Calculated properties

monoclinic ordered PtSi0.25Ge0.75 in Pm, monoclinic by revTPSS -> atomic volume 15.5 Å^3/atom